Simulation summary

With DFT (PBEsol), we obtain for NaBiSe2 (R-3m) (remark: doubtful) a static dielectric constant of 37.8. With r2SCAN meta-GGA, we obtain for hexagonal Ga2S3 a static dielectric constant of 9.3. Measurements on Ga2S3 (γ, F-43m) find a static permittivity of 7.5 (298 K, infrared reflectivity).